Calculated properties

Q: What does r2SCAN+D3(BJ) give for trigonal Nb₂VS₄Te₂ (P3m1)?
A: The density is 5.257 g/cm^3, the avg. NN distance rNN is 2.547 Å, the lattice parameter a is 3.393 Å, the c-axis length is 19.65 Å and the average Nb-site bond length (6 nearest neighbors) is 2.486 Å.

Q: What does PBEsol+DMFT give for cubic BaSrFeSbO₆ (F4̄3m)?
A: The largest persistent d-electron local moment in the paramagnet is 4.690 μB and the maximum instantaneous local moment of a d shell is 4.719 μB.

Task: estimate the DFT (PBEsol) result for Si2CP4 (Aea2).
Answer: E_form 0.33 eV atom⁻¹

Task: estimate the HISS result for triclinic C₁₂H₁₆NiO₂S₈ (P1̄) (remark: doubtful).
Answer: hole eff. mass (directional harmonic avg.) 1.304 m_e

Task: estimate the PBEsol+DMFT result for orthorhombic GdCoPbSi₂ (Ama2).
Answer: largest persistent d-electron local moment in the paramagnet 0.071 μB, maximum instantaneous local moment of a d shell 1.330 μB and quasiparticle mass renormalization 1.117

Q: What does DFT-LDA give for orthorhombic TaNb₂WSe₈ (Imm2)?
A: The N(E) within ~0.4 eV of EF is 0.625 states/eV per atom.

Task: estimate the GFN1-xTB (tight binding) result for monoclinic Ge₃SiC₂ (Cm).
Answer: atomic volume 15.9 Å³/atom

Task: estimate the MACE-MPA-0 (machine-learned potential) result for tetragonal NbNi₄Pd₂Zn (P4̄m2).
Answer: lowest zone-center optical phonon frequency (negative if imaginary) 105.3 cm^-1

Task: estimate the DFT (PBEsol) result for rhombohedral Nb₅C₄N (R3̄m) (at 5 GPa).
Answer: N(E) within ~0.2 eV of EF 0.372 states/eV per atom

Task: estimate the vdW-DF2 result for trigonal NaCaLaBr₆ (P3).
Answer: calculated electronic band gap 2.95 eV

Task: estimate the PET-OMat-S (machine-learned potential) result for cubic Co₃Sb (Pm3̄m).
Answer: E_form 0.09 eV atom⁻¹

Q: What does r2SCAN+rVV10 give for TiMnSe4 (C2/m)?
A: The lattice parameter a is 13.40 Å, the b-axis length is 3.543 Å, the c-axis length is 6.093 Å, the density is 5.371 g/cm^3, the avg. NN distance rNN is 2.504 Å and the lattice angle β of the conventional cell is 116.5 deg.

Task: estimate the r2SCAN+rVV10 result for trigonal NiGeS₃ (P3̄1m).
Answer: E_form -0.34 eV atom⁻¹

Task: estimate the r2SCAN meta-GGA result for trigonal Lu₂CN₂O₂ (P3̄m1).
Answer: atomic volume 13.2 Å³/atom

Task: estimate the HSE06 hybrid DFT result for Nb2SbO7F (Cmmm).
Answer: lattice parameter a 6.422 Å, b-axis length 10.70 Å, c-axis length 3.801 Å, density 5.577 g/cm^3, avg. NN distance rNN 1.955 Å and minimum distance from F to its nearest neighbors 2.099 Å

Task: estimate the BEEF-vdW result for orthorhombic Sr₄AgCu₃ (Pmm2) (+1% uniaxial strain along [100]).
Answer: N(E) within ~0.2 eV of EF 0.572 states/eV per atom